Relaxed structures from a DFT study of C on Si's site next to interstitial K in SiO2 (P3221)

They can include metastable forms and reference structures, such as a clean host or a free molecule. Learned potentials proposed many of the starting structures, and made any amorphous part.

A periodic cell (CKO96Si47, charge +1), relaxed in HSE06:
145
Lattice="-12.4556 4.3147 0 -2.4911 -12.9442 0 7.4733 4.3147 10.9336" pbc="T T T"
Si -6.219 -10.625 0.083
Si -8.758 -6.474 0.087
Si -13.607 -6.421 0.087
Si -8.581 2.301 0.072
O -9.815 -1.594 0.559
O -12.264 2.362 0.555
O -4.767 -10.374 0.716
O -2.202 -6.035 0.685
O -4.81 -1.877 0.721
O -7.323 -6.184 0.752
O -7.361 -2.551 0.836
O -7.253 2.606 0.928
O -4.735 -6.594 1.033
O -12.262 -6.263 0.971
O -2.308 -11.164 1.111
O -2.299 -2.59 1.066
O -12.209 -2.497 1.077
O -9.746 1.806 1.071
O -9.771 -7.044 1.217
O -4.756 1.931 1.274
Si -8.709 -2.129 1.62
Si -11.209 1.99 1.709
Si -3.717 -10.88 1.822
Si -1.172 -6.576 1.799
Si -6.136 -6.478 1.787
Si -3.697 -2.293 1.808
Si -11.132 -6.718 2.023
Si -6.142 2.253 2.029
O -1.702 -7.952 2.45
O -9.283 -3.449 2.352
O -6.379 -7.889 2.536
O -11.639 0.636 2.462
O -1.691 0.686 2.503
O -4.133 -3.636 2.572
O -8.392 -0.974 2.716
O 1.303 -1.107 2.782
O -3.591 -9.726 2.937
O -6.105 -5.317 2.9
O -3.556 -1.103 2.887
O -6.628 0.989 2.894
O -9.075 4.899 2.903
O -1.031 -5.482 2.97
O -10.827 -5.511 3.061
O -5.954 3.51 3.061
Si -2.573 -8.674 3.601
Si -0.094 -4.348 3.616
Si -9.996 -4.217 3.569
Si -2.616 -0.019 3.614
Si -7.308 -8.458 3.698
Si -5.108 -4.305 3.661
Si -7.636 0.041 3.712
Si -10.205 4.05 3.746
O -1.041 -3.235 4.289
O -3.533 1.096 4.325
O -3.436 -7.603 4.433
O -10.982 -3.221 4.355
O -6.017 -3.194 4.385
O -8.809 0.942 4.431
O -8.081 -7.233 4.458
O -1.576 -9.494 4.566
O -8.843 -4.713 4.6
O 1.416 0.821 4.584
O -4.217 -5.094 4.74
O 0.866 -5.001 4.736
O -1.683 -0.723 4.726
O -6.784 -0.728 4.833
O -3.981 3.659 4.788
O -9.46 3.061 4.85
K -7.543 4.447 5.192
Si -1.202 -2.096 5.415
C -8.947 1.86 5.419
Si -3.658 -6.403 5.484
Si 1.331 -6.363 5.458
Si -8.395 -5.977 5.466
Si -6.201 -2.068 5.518
Si -3.758 2.205 5.464
Si 1.279 2.175 5.467
O -7.69 2.167 6.011
O 0.226 -1.845 6.124
O 2.722 2.504 6.119
O -2.258 -6.025 6.179
O -9.717 -1.792 6.202
O -4.777 -1.764 6.207
O -7.079 -5.72 6.326
O -5.106 1.801 6.253
O 2.668 -2.901 6.379
O -2.487 2.308 6.434
O 0.234 -6.824 6.542
O -9.637 -6.384 6.462
O -2.281 -2.571 6.512
O -4.729 -6.882 6.602
O -7.243 -2.559 6.647
O 0.147 1.908 6.575
Si -6.454 1.965 7.103
Si 1.357 -2.298 7.169
Si 3.861 2.273 7.229
Si -1.175 -6.53 7.26
Si -3.668 -2.26 7.271
Si -8.664 -2.246 7.338
Si -6.107 -6.519 7.353
Si -1.228 2.049 7.406
O -4.335 5.065 7.843
O -1.688 -7.9 7.924
O 3.589 0.814 7.873
O -4.158 -3.61 8.006
O -6.666 0.685 8.03
O -6.283 3.314 8.005
O 3.265 -7.887 8.076
O 0.851 -3.513 8.087
O 1.756 -1.029 8.067
O -1.475 0.677 8.223
O -3.454 -1.086 8.349
O -0.994 -5.388 8.379
O -1.1 3.295 8.425
O 3.82 3.373 8.381
O 3.955 -5.429 8.472
O -5.859 -5.538 8.599
Si 2.6 0.047 8.914
Si -5.305 4.292 8.885
Si -0.117 -4.273 9.132
Si -0.066 4.347 9.086
Si 2.306 -8.56 9.176
Si -4.985 -4.322 9.191
Si -7.532 -0.049 9.184
Si -2.568 -0.035 9.18
O 1.6 1.07 9.661
O -6.211 5.376 9.667
O -1.127 -3.23 9.827
O -3.554 1.076 9.787
O 1.36 -7.506 9.938
O -5.949 -3.255 9.908
O 3.996 -3.276 9.913
O -0.879 5.468 9.903
O 3.509 -0.692 10.01
O -4.412 3.5 9.97
O 0.94 3.587 10.085
O -6.529 -0.739 10.249
O 5.715 3.58 10.224
O 0.781 -4.963 10.278
O -3.985 -4.936 10.296
O -1.828 -0.782 10.399
Si 1.327 2.198 10.794
Si 6.201 2.174 10.842
Si -3.754 2.292 10.819
Si 3.875 -1.993 10.876

A periodic cell (CKO96Si47, net moment 1 μB), relaxed in HSE06:
145
Lattice="-12.4556 4.3147 0 -2.4911 -12.9442 0 7.4733 4.3147 10.9336" pbc="T T T"
Si -13.723 -6.359 0.041
Si -3.737 -6.38 0.001
Si -11.221 -1.937 0.032
Si -8.871 2.051 0.059
O -4.887 -10.424 0.733
O -12.282 -6.126 0.706
O -4.745 -1.802 0.747
O -12.279 2.518 0.733
O -9.734 -6.797 0.843
O -2.333 -6.148 0.753
O -9.793 -1.731 0.752
O -7.477 2.415 0.794
O -7.342 -5.758 0.948
O -4.928 1.936 0.919
O -7.258 -2.471 1.027
O -4.879 -6.781 1.059
O -2.276 -2.577 1.099
O -12.273 -2.489 1.125
O -9.907 1.521 1.144
O -2.362 -11.042 1.159
Si -11.085 -6.59 1.688
Si -1.246 -6.614 1.841
Si -3.674 -2.299 1.844
Si -8.656 -2.242 1.779
Si -6.263 2.037 1.802
Si -3.794 -10.843 1.858
Si -6.245 -6.474 1.864
Si -11.265 1.998 1.871
O -11.525 -7.986 2.389
O -6.757 -7.897 2.448
O -1.701 -8.009 2.508
O -4.156 -3.669 2.533
O -9.043 -3.637 2.47
O -6.571 0.642 2.536
O 0.619 -3.592 2.647
O -1.699 0.716 2.586
O -10.902 -5.476 2.841
O -8.476 -1.12 2.934
O 1.506 -1.112 2.884
O -6.096 3.207 2.887
O -3.68 -9.674 2.969
O -1.152 -5.498 3.002
O -3.488 -1.165 2.976
O -5.939 -5.497 3.12
Si -9.982 -4.365 3.544
Si -9.969 4.306 3.534
Si -7.612 -8.656 3.582
Si -2.636 -8.649 3.656
Si -0.248 -4.392 3.739
Si -5.013 -4.335 3.726
Si -2.557 -0.072 3.708
Si -7.533 -0.034 3.654
O -10.933 -3.247 4.201
O 1.563 1.115 4.219
O -8.45 1.098 4.335
O -8.551 -7.603 4.353
O -3.463 -7.498 4.42
O -5.902 -3.201 4.438
O -1.21 -3.371 4.514
O -3.517 0.984 4.453
O -4.14 3.543 4.628
O -1.699 -9.387 4.737
O -9.07 -5.041 4.69
O -9.046 3.626 4.662
O 0.75 -5.111 4.785
O -4.03 -4.965 4.839
O -1.589 -0.799 4.786
O -6.619 -0.718 4.793
Si 1.329 -6.492 5.375
Si -8.634 -6.405 5.422
Si 1.327 2.188 5.392
Si -8.624 2.275 5.431
Si -3.585 -6.343 5.532
Si -6.158 -2.065 5.546
Si -3.664 2.24 5.453
Si -1.255 -2.17 5.591
O -7.189 -6.198 6.101
O -9.758 -1.846 6.147
O -2.244 2.555 6.15
O 2.703 2.491 6.172
O -7.227 2.56 6.183
O -2.168 -6.075 6.263
O 0.158 -2.076 6.342
O 0.263 -7.153 6.403
O -4.856 -1.754 6.436
O 0.217 1.626 6.422
O 2.716 -2.478 6.492
O -4.672 -6.787 6.642
O -7.295 -2.59 6.553
O -4.741 1.851 6.584
O -7.22 6.151 6.552
O -2.394 -2.502 6.668
Si -0.961 -6.528 7.221
Si -1.116 2.087 7.208
Si -6.141 -6.557 7.264
Si -8.69 -2.274 7.277
Si 3.808 2.046 7.26
Si -6.158 2.107 7.301
Si 1.359 -2.356 7.369
Si -3.715 -2.159 7.5
O 3.297 -7.939 8.015
O -0.42 -5.17 7.969
O 3.373 0.67 7.96
O -6.663 0.755 8.013
O -4.095 5.054 8.05
O -1.64 0.854 8.09
O -0.758 3.361 8.131
O 1.337 -3.765 8.172
O -1.521 -7.563 8.305
O -6.103 -5.306 8.284
O -4.131 -3.51 8.321
O 3.94 -5.401 8.352
O 1.522 -1.114 8.367
O 3.928 3.188 8.393
O -5.998 3.268 8.41
O -3.494 -0.957 8.542
C 0.796 -4.901 8.559
Si 2.357 -8.651 9.107
Si -7.602 0.016 9.094
Si 2.431 -0.01 9.078
Si -5.102 4.391 9.129
Si -0.008 4.381 9.104
Si -5.229 -4.324 9.196
Si -2.621 0.228 9.214
O -0.803 -2.376 9.524
O -3.655 1.374 9.708
O -6.079 5.519 9.733
O 1.385 -7.57 9.787
K -1.936 -4.423 9.847
O 3.899 -3.243 9.843
O 1.506 1.113 9.777
O 0.781 -5.056 9.927
O -6.194 -3.287 9.939
O -1.133 5.267 9.853
O -6.663 -0.708 10.186
O 3.365 -0.683 10.203
O 0.903 3.63 10.187
O -4.405 -5.213 10.283
O 5.751 3.658 10.279
O -4.252 3.79 10.364
O -1.821 -0.193 10.548
Si 1.237 -6.358 10.82
Si -1.122 -1.652 10.85
Si 1.343 2.255 10.9
Si 6.24 2.271 10.931

A periodic cell (CKO96Si47, charge +1), relaxed in DD-r2SCAN (41.7% exact exchange):
145
Lattice="-12.2604 4.2471 0 -2.4521 -12.7414 0 7.3562 4.2471 10.7833" pbc="T T T"
Si -6.092 -10.421 0.091
Si -13.373 -6.292 0.092
Si -8.595 -6.343 0.092
Si -8.432 2.288 0.077
O -9.617 -1.585 0.519
O -12.009 2.308 0.504
O -2.11 -5.942 0.621
O -4.625 -10.2 0.67
O -7.14 -6.059 0.683
O -4.674 -1.859 0.656
O -12 -6.167 0.913
O -7.196 -2.545 0.853
O -7.071 2.569 0.862
O -4.594 -6.505 1.074
O -2.201 -2.551 1.084
O -11.972 -2.476 1.084
O -9.532 1.766 1.12
O -2.206 -10.991 1.158
O -9.541 -6.926 1.255
O -4.614 1.918 1.304
Si -8.558 -2.144 1.594
Si -11.013 1.923 1.688
Si -3.638 -10.737 1.803
Si -1.14 -6.504 1.761
Si -6.017 -6.399 1.758
Si -3.618 -2.29 1.774
Si -10.929 -6.639 2.001
Si -6.024 2.2 2.002
O -9.158 -3.459 2.282
O -1.708 -7.873 2.366
O -6.325 -7.813 2.443
O -11.473 0.57 2.398
O -1.686 0.624 2.419
O -4.087 -3.634 2.487
O -8.276 -1.031 2.72
O 1.246 -1.135 2.774
O -6.54 0.922 2.798
O -8.936 4.769 2.826
O -6.014 -5.298 2.915
O -3.526 -1.137 2.88
O -3.556 -9.629 2.953
O -1.037 -5.447 2.954
O -10.679 -5.467 3.074
O -5.888 3.416 3.069
Si -9.864 -4.157 3.528
Si -2.559 -8.536 3.551
Si -7.213 -8.324 3.646
Si -0.125 -4.291 3.565
Si -5.039 -4.244 3.614
Si -2.6 -0.027 3.555
Si -7.531 0.02 3.659
Si -10.064 3.972 3.695
O -1.063 -3.155 4.18
O -3.499 1.115 4.213
O -3.413 -7.433 4.324
O -10.837 -3.131 4.265
O -5.942 -3.111 4.28
O -8.696 0.936 4.334
O -7.968 -7.088 4.373
O 1.404 0.849 4.496
O -1.564 -9.288 4.55
O -8.722 -4.596 4.576
O -4.146 -4.955 4.729
O 0.81 -4.889 4.719
O -1.683 -0.68 4.693
O -3.909 3.646 4.743
O -6.681 -0.683 4.808
O -9.337 3.014 4.816
K -7.455 4.415 5.139
Si -1.172 -2.052 5.331
C -8.798 1.826 5.337
Si -3.571 -6.274 5.414
Si 1.325 -6.242 5.393
Si -8.234 -5.856 5.401
Si -6.083 -2.025 5.442
Si -3.671 2.191 5.376
Si 1.295 2.174 5.401
O -7.534 2.116 5.875
O 0.272 -1.825 5.98
O 2.747 2.492 6.007
O -2.149 -5.941 6.058
O -9.508 -1.754 6.074
O -4.647 -1.757 6.086
O -6.895 -5.624 6.206
O -4.978 1.779 6.198
O 2.673 -2.88 6.32
O -2.375 2.261 6.29
O -6.972 6.471 6.434
O 0.3 -6.721 6.522
O -2.187 -2.545 6.463
O 0.222 1.876 6.541
O -4.586 -6.768 6.56
O -7.08 -2.527 6.589
Si -6.344 1.913 6.994
Si 1.345 -2.298 7.059
Si 3.83 2.231 7.148
Si -1.132 -6.46 7.178
Si -3.589 -2.267 7.176
Si -8.511 -2.231 7.234
Si -5.982 -6.433 7.259
Si -1.176 1.983 7.309
O 3.523 0.762 7.719
O -4.273 4.958 7.698
O -1.678 -7.83 7.784
O 3.186 -7.803 7.918
O -4.101 -3.615 7.869
O 0.794 -3.514 7.924
O -6.575 0.626 7.884
O -6.212 3.236 7.917
O 1.712 -1.062 7.995
O -1.459 0.605 8.074
O -1.013 -5.361 8.332
O -3.424 -1.129 8.283
O 3.748 3.27 8.335
O 3.875 -5.387 8.395
O -1.1 3.195 8.356
O -5.795 -5.483 8.524
Si 2.536 0.053 8.782
Si -5.242 4.231 8.757
Si -0.146 -4.211 9.016
Si -0.095 4.281 8.968
Si 2.259 -8.419 9.063
Si -4.936 -4.253 9.075
Si -7.439 -0.044 9.059
Si -2.548 -0.047 9.055
O 1.545 1.114 9.456
O -6.133 5.341 9.492
O -3.518 1.095 9.595
O 3.903 -3.166 9.713
O -5.884 -3.148 9.727
O -1.134 -3.139 9.668
O -0.905 5.436 9.715
O 1.331 -7.34 9.778
O 3.414 -0.615 9.93
O -4.362 3.486 9.868
O 0.889 3.585 10.015
O 5.636 3.576 10.129
O -3.969 -4.812 10.219
O 0.76 -4.831 10.179
O -6.457 -0.676 10.161
O -1.822 -0.729 10.303
Si 1.32 2.182 10.637
Si 3.828 -1.932 10.724
Si 6.132 2.164 10.691
Si -3.683 2.27 10.662

A periodic cell (CKO96Si47, net moment 1 μB), relaxed in DD-r2SCAN (41.7% exact exchange):
145
Lattice="-12.2604 4.2471 0 -2.4521 -12.7414 0 7.3562 4.2471 10.7833" pbc="T T T"
Si -13.51 -6.218 0.038
Si -1.2 -1.998 0.004
Si -11.027 -1.894 0.03
Si -8.741 2.061 0.067
O -12.046 -6.025 0.631
O -4.761 -10.267 0.692
O -2.235 -6.032 0.698
O -9.586 -1.7 0.695
O -4.611 -1.738 0.7
O -7.326 2.399 0.74
O -12.039 2.482 0.692
O -9.536 -6.714 0.82
O -7.161 -5.685 0.846
O -4.807 1.905 0.969
O -4.735 -6.679 1.084
O -12.031 -2.452 1.149
O -2.191 -2.541 1.131
O -7.081 -2.417 1.062
O -2.273 -10.863 1.195
O -9.705 1.497 1.181
Si -10.892 -6.512 1.634
Si -3.719 -10.7 1.841
Si -1.211 -6.528 1.816
Si -6.13 -6.396 1.818
Si -3.606 -2.277 1.822
Si -8.501 -2.222 1.752
Si -6.17 1.998 1.783
Si -11.082 1.949 1.857
O -11.372 -7.895 2.303
O -1.71 -7.916 2.437
O -6.67 -7.81 2.363
O -8.897 -3.627 2.387
O -4.134 -3.642 2.457
O -6.522 0.608 2.477
O -1.681 0.654 2.523
O 0.581 -3.579 2.573
O -10.728 -5.433 2.807
O -8.392 -1.135 2.932
O 1.452 -1.123 2.898
O -6.034 3.132 2.892
O -3.649 -9.565 2.973
O -1.157 -5.456 3.004
O -3.457 -1.188 2.986
O -5.897 -5.436 3.086
Si -7.518 -8.506 3.527
Si -9.839 -4.294 3.477
Si -9.838 4.257 3.478
Si -2.63 -8.506 3.609
Si -7.475 -0.02 3.611
Si -4.99 -4.259 3.661
Si -0.271 -4.325 3.695
Si -2.542 -0.069 3.669
O -10.776 -3.145 4.067
O 1.514 1.16 4.109
O -8.438 -7.414 4.237
O -8.379 1.132 4.246
O -3.458 -7.338 4.317
O -5.877 -3.107 4.318
O -3.49 1.024 4.344
O -1.213 -3.274 4.426
O -8.916 3.642 4.627
O -4.097 3.551 4.605
O -1.695 -9.181 4.718
O -8.96 -4.903 4.668
O 0.723 -4.994 4.759
O -4.026 -4.843 4.799
O -6.576 -0.657 4.771
O -1.598 -0.741 4.782
Si 1.331 -6.376 5.278
Si -8.481 -6.267 5.344
Si 1.327 2.191 5.312
Si -3.534 -6.212 5.447
Si -3.589 2.243 5.375
Si -8.478 2.289 5.357
Si -1.229 -2.117 5.535
Si -6.068 -2.006 5.459
O -7.023 -6.087 5.971
O -9.555 -1.825 6.023
O -7.051 2.526 6.04
O -2.152 2.525 6.018
O 2.725 2.46 6.035
O -2.095 -5.967 6.109
O 0.193 -2.036 6.239
O 0.306 -7.065 6.31
O -4.725 -1.721 6.265
O 0.274 1.613 6.374
O -7.126 -2.546 6.524
O 2.727 -2.376 6.465
O -4.608 1.836 6.537
O -7.045 6.058 6.502
O -4.557 -6.668 6.597
O -2.319 -2.49 6.627
Si -0.93 -6.447 7.087
Si -1.087 2.027 7.108
Si -6.041 -6.481 7.165
Si -8.543 -2.256 7.187
Si 3.773 1.997 7.155
Si -6.047 2.053 7.192
Si 1.352 -2.308 7.298
Si -3.668 -2.15 7.384
O 3.311 0.624 7.811
O -6.576 0.694 7.845
O 3.221 -7.85 7.882
O -0.4 -5.116 7.853
O -1.656 0.778 7.912
O -4.07 4.917 7.883
O 1.347 -3.731 8.036
O -1.531 -7.484 8.122
O -0.791 3.248 8.1
O -6.067 -5.285 8.231
O -4.133 -3.495 8.157
O 3.842 -5.343 8.281
O 1.47 -1.098 8.321
O 3.841 3.1 8.312
O -5.949 3.172 8.335
C 0.79 -4.836 8.455
O -3.5 -0.979 8.452
Si 2.293 -8.521 8.991
Si -7.515 0.037 8.961
Si 2.375 0.028 8.964
Si -5.052 4.31 8.999
Si -0.05 4.331 8.986
Si -5.215 -4.251 9.078
Si -2.611 0.206 9.068
O -0.816 -2.337 9.318
O 1.33 -7.428 9.631
K -1.961 -4.359 9.622
O 3.822 -3.1 9.639
O 1.473 1.193 9.594
O -3.609 1.367 9.556
O -6.001 5.458 9.577
O -1.16 5.267 9.666
O 0.748 -4.951 9.815
O -6.161 -3.171 9.753
O -6.604 -0.626 10.097
O 3.285 -0.587 10.126
O 0.849 3.662 10.117
O -4.397 -5.067 10.207
O 5.639 3.628 10.176
O -4.199 3.753 10.236
O -1.793 -0.193 10.383
Si 1.224 -6.244 10.684
Si -1.083 -1.636 10.655
Si 3.701 -1.982 10.78
Si 1.342 2.283 10.756

A periodic cell (CKO96Si47, net moment 1 μB), relaxed in r2SCAN:
145
Lattice="-12.2978 4.2601 0 -2.4596 -12.7802 0 7.3787 4.2601 10.8319" pbc="T T T"
Si -13.543 -6.225 0.038
Si -1.192 -2.003 0.011
Si -11.049 -1.901 0.024
Si -8.759 2.089 0.07
O -12.051 -6.039 0.603
O -4.736 -10.29 0.667
O -2.204 -6.031 0.68
O -9.584 -1.696 0.67
O -4.591 -1.724 0.683
O -7.31 2.425 0.709
O -12.042 2.491 0.679
O -9.533 -6.757 0.844
O -7.147 -5.69 0.819
O -4.778 1.89 1.025
O -4.713 -6.713 1.11
O -7.068 -2.432 1.101
O -2.243 -10.91 1.229
O -2.168 -2.562 1.167
O -12.035 -2.479 1.171
O -9.692 1.508 1.224
Si -10.915 -6.546 1.641
Si -3.717 -10.745 1.849
Si -1.201 -6.558 1.823
Si -6.138 -6.427 1.82
Si -3.61 -2.293 1.834
Si -8.52 -2.238 1.762
Si -6.181 1.997 1.796
Si -11.103 1.947 1.874
O -11.417 -7.946 2.298
O -6.692 -7.861 2.342
O -1.72 -7.963 2.43
O -8.92 -3.668 2.376
O -4.156 -3.679 2.447
O -6.563 0.588 2.47
O -1.688 0.625 2.511
O 0.596 -3.627 2.562
O -10.782 -5.466 2.839
O 1.424 -1.138 2.95
O -6.075 3.129 2.933
O -3.677 -9.614 3.007
O -1.17 -5.493 3.04
O -8.454 -1.154 2.969
O -3.491 -1.211 3.029
O -5.938 -5.473 3.118
Si -7.55 -8.524 3.54
Si -9.881 -4.304 3.49
Si -9.888 4.278 3.5
Si -2.653 -8.527 3.627
Si -7.528 -0.014 3.629
Si -5.028 -4.27 3.674
Si -0.273 -4.338 3.714
Si -2.565 -0.066 3.687
O -10.825 -3.125 4.049
O 1.49 1.195 4.106
O -8.485 -7.405 4.222
O -8.445 1.159 4.245
O -3.507 -7.341 4.308
O -5.937 -3.098 4.302
O -3.528 1.054 4.331
O -1.23 -3.258 4.416
O -9.001 -4.882 4.718
O -4.111 3.603 4.651
O -8.957 3.693 4.68
O -1.708 -9.169 4.772
O 0.725 -4.98 4.814
O -4.058 -4.826 4.845
O -1.613 -0.708 4.833
O -6.619 -0.627 4.816
Si 1.345 -6.387 5.3
Si 1.337 2.219 5.34
Si -8.501 -6.271 5.365
Si -8.503 2.313 5.385
Si -3.595 2.266 5.398
Si -3.552 -6.221 5.468
Si -6.091 -1.999 5.474
Si -1.229 -2.112 5.558
O -7.019 -6.092 5.972
O -9.554 -1.824 6.034
O -7.043 2.542 6.037
O -2.132 2.539 6.023
O 2.767 2.484 6.037
O -2.085 -5.98 6.104
O 0.217 -2.032 6.246
O -4.708 -1.71 6.24
O 0.332 -7.115 6.34
O 0.307 1.617 6.434
O 2.767 -2.382 6.532
O -7.115 -2.562 6.584
O -4.595 1.835 6.588
O -7.035 6.061 6.552
O -4.552 -6.696 6.653
O -2.303 -2.522 6.676
Si -0.929 -6.488 7.103
Si -1.088 2.014 7.146
Si -6.063 -6.516 7.198
Si -8.56 -2.274 7.227
Si -6.061 2.047 7.22
Si 3.795 1.994 7.185
Si 1.362 -2.311 7.34
Si -3.685 -2.169 7.399
O 3.32 0.6 7.824
O 3.233 -7.904 7.903
O -0.409 -5.139 7.878
O -6.596 0.662 7.851
O -1.668 0.728 7.913
O -4.096 4.893 7.888
O -1.547 -7.548 8.125
O 1.366 -3.755 8.078
O -4.174 -3.537 8.149
O -0.837 3.223 8.186
O 3.836 -5.377 8.349
O -6.128 -5.333 8.299
O 1.451 -1.101 8.387
O 3.838 3.087 8.373
O -6 3.158 8.395
C 0.794 -4.862 8.501
O -3.548 -1.005 8.502
Si 2.295 -8.555 9.038
Si -7.544 0.041 9.002
Si 2.375 0.041 9.009
Si -5.082 4.313 9.038
Si -0.074 4.341 9.034
Si -5.259 -4.264 9.115
Si -2.631 0.188 9.101
O -0.823 -2.343 9.332
K -1.995 -4.36 9.617
O 1.461 1.229 9.616
O -3.631 1.376 9.575
O -6.038 5.48 9.608
O 1.313 -7.452 9.666
O 3.824 -3.078 9.654
O -1.192 5.311 9.688
O -6.213 -3.157 9.769
O 0.724 -4.957 9.885
O -6.626 -0.591 10.173
O 3.294 -0.55 10.199
O 0.838 3.709 10.199
O 5.661 3.657 10.246
O -4.425 -5.048 10.278
O -4.213 3.777 10.294
O -1.806 -0.191 10.437
Si 1.236 -6.265 10.741
Si -1.075 -1.647 10.692
Si 3.728 -1.969 10.829
Si 1.354 2.309 10.812
